Simulation summary

- ordered Sc$_{0.2}$Ga$_{0.4}$Al$_{0.4}$N (R3m), biaxial ε$_∥$ = +1%, (0001) plane: rev-vdW-DF2 calculated direct gap E$_g$,dir 2.520 eV